Calculated properties

crystal	space group	functional	result
Zr2Pt9Al	P4/mmm	r²SCAN	orbital-resolved DOS at E_F for Zr 4d (eV⁻¹ per Zr atom) 0.075; orbital-resolved DOS at E_F for Pt 5d (eV⁻¹ per Pt atom) 0.37; orbital-resolved DOS at E_F for Al 3p (eV⁻¹ per Al atom) 0.055
La6Au5Ga	Immm	r²SCAN	orbital-resolved DOS at E_F for La 5d (eV⁻¹ per La atom) 0.91; orbital-resolved DOS at E_F for La 4f (eV⁻¹ per La atom) 0.12; orbital-resolved DOS at E_F for Au 5d (eV⁻¹ per Au atom) 0.081; orbital-resolved DOS at E_F for Ga 4s (eV⁻¹ per Ga atom) 0.039; orbital-resolved DOS at E_F for Ga 4p (eV⁻¹ per Ga atom) 0.47
orthorhombic Cs-Ag-Au compound Cs4AgAu3	Pmm2, orthorhombic	r²SCAN	orbital-resolved DOS at E_F for Ag 4d (eV⁻¹ per Ag atom) 0.001; orbital-resolved DOS at E_F for Au 5d (eV⁻¹ per Au atom) 0.001
tetragonal U-Ni-In compound U2Ni2In	P4/mbm, tetragonal	r²SCAN	orbital-resolved DOS at E_F for U 6d (eV⁻¹ per U atom) 0.45; orbital-resolved DOS at E_F for U 5f (eV⁻¹ per U atom) 1.28; orbital-resolved DOS at E_F for Ni 3d (eV⁻¹ per Ni atom) 0.22; orbital-resolved DOS at E_F for In 5s (eV⁻¹ per In atom) 0.024; orbital-resolved DOS at E_F for In 5p (eV⁻¹ per In atom) 0.25
tetragonal Zr-Ti-Ni compound ZrTi4Ni	P4/mmm, tetragonal	r²SCAN	orbital-resolved DOS at E_F for Zr 4d (eV⁻¹ per Zr atom) 1.19; orbital-resolved DOS at E_F for Ti 3d (eV⁻¹ per Ti atom) 0.82; orbital-resolved DOS at E_F for Ni 3d (eV⁻¹ per Ni atom) 0.47
YNiGe3	I4mm	r²SCAN	orbital-resolved DOS at E_F for Y 4d (eV⁻¹ per Y atom) 0.20; orbital-resolved DOS at E_F for Ni 3d (eV⁻¹ per Ni atom) 0.19; orbital-resolved DOS at E_F for Ge 4s (eV⁻¹ per Ge atom) 0.039; orbital-resolved DOS at E_F for Ge 4p (eV⁻¹ per Ge atom) 0.14
tetragonal V-Co-Ga compound V3Co4Ga	P4/mmm, tetragonal	r²SCAN	orbital-resolved DOS at E_F for V 3d (eV⁻¹ per V atom) 0.83; orbital-resolved DOS at E_F for Co 3d (eV⁻¹ per Co atom) 0.19; orbital-resolved DOS at E_F for Ga 4s (eV⁻¹ per Ga atom) 0.006; orbital-resolved DOS at E_F for Ga 4p (eV⁻¹ per Ga atom) 0.14
Ti2CrIr2AgAl2	P-4m2	r²SCAN	orbital-resolved DOS at E_F for Ti 3d (eV⁻¹ per Ti atom) 0.55; orbital-resolved DOS at E_F for Cr 3d (eV⁻¹ per Cr atom) 1.05; orbital-resolved DOS at E_F for Ir 5d (eV⁻¹ per Ir atom) 0.26; orbital-resolved DOS at E_F for Ag 4d (eV⁻¹ per Ag atom) 0.089; orbital-resolved DOS at E_F for Al 3p (eV⁻¹ per Al atom) 0.17
monoclinic Pd-Ag-Au compound PdAg8Au3	P2/m, monoclinic	r²SCAN	orbital-resolved DOS at E_F for Pd 4d (eV⁻¹ per Pd atom) 0.24; orbital-resolved DOS at E_F for Ag 4d (eV⁻¹ per Ag atom) 0.040; orbital-resolved DOS at E_F for Au 5d (eV⁻¹ per Au atom) 0.064
tetragonal Li-Hf-Pd compound Li2HfPd2	I4/mmm, tetragonal	r²SCAN	orbital-resolved DOS at E_F for Hf 5d (eV⁻¹ per Hf atom) 0.86; orbital-resolved DOS at E_F for Pd 4d (eV⁻¹ per Pd atom) 0.16
Sc4Co2Ru	R-3m	r²SCAN	orbital-resolved DOS at E_F for Sc 3d (eV⁻¹ per Sc atom) 0.71; orbital-resolved DOS at E_F for Co 3d (eV⁻¹ per Co atom) 0.56; orbital-resolved DOS at E_F for Ru 4d (eV⁻¹ per Ru atom) 0.34
orthorhombic Sr-Pd-Zn compound Sr3Pd3Zn8	Immm, orthorhombic	r²SCAN	orbital-resolved DOS at E_F for Sr 4d (eV⁻¹ per Sr atom) 0.54; orbital-resolved DOS at E_F for Pd 4d (eV⁻¹ per Pd atom) 0.15; orbital-resolved DOS at E_F for Zn 3d (eV⁻¹ per Zn atom) 0.006
monoclinic platinum bismuth telluride (Pt2Bi2Te)	P21/m, monoclinic	r2SCAN+rVV10	orbital-resolved DOS at E_F for Pt 5d (eV⁻¹ per Pt atom) 0.29; orbital-resolved DOS at E_F for Bi 6s (eV⁻¹ per Bi atom) 0.028; orbital-resolved DOS at E_F for Bi 6p (eV⁻¹ per Bi atom) 0.43; orbital-resolved DOS at E_F for Te 5s (eV⁻¹ per Te atom) 0.020; orbital-resolved DOS at E_F for Te 5p (eV⁻¹ per Te atom) 0.52
monoclinic ordered ZnGa2.5Al2.5	C2/m, monoclinic	r²SCAN	orbital-resolved DOS at E_F for Zn 3d (eV⁻¹ per Zn atom) 0.013; orbital-resolved DOS at E_F for Ga 4s (eV⁻¹ per Ga atom) 0.10; orbital-resolved DOS at E_F for Ga 4p (eV⁻¹ per Ga atom) 0.27; orbital-resolved DOS at E_F for Al 3p (eV⁻¹ per Al atom) 0.27
orthorhombic strontium indium germanide (Sr4InGe3)	Pmm2, orthorhombic	r²SCAN	orbital-resolved DOS at E_F for Sr 4d (eV⁻¹ per Sr atom) 0.22; orbital-resolved DOS at E_F for In 5s (eV⁻¹ per In atom) 0.009; orbital-resolved DOS at E_F for In 5p (eV⁻¹ per In atom) 0.39; orbital-resolved DOS at E_F for Ge 4s (eV⁻¹ per Ge atom) 0.015; orbital-resolved DOS at E_F for Ge 4p (eV⁻¹ per Ge atom) 0.14
tetragonal niobium iron boride (Nb3Fe5B2)	P4/mbm, tetragonal	r²SCAN	orbital-resolved DOS at E_F for Nb 4d (eV⁻¹ per Nb atom) 0.24; orbital-resolved DOS at E_F for Fe 3d (eV⁻¹ per Fe atom) 0.40; orbital-resolved DOS at E_F for B 2p (eV⁻¹ per B atom) 0.097